DFT results

With PET-OMat-S (machine-learned potential), we obtain for the (10-10) facet of trigonal Al2Cu intermetallic (P-3m1) (10.0 Å film) a specific surface energy of 1.02 J/m².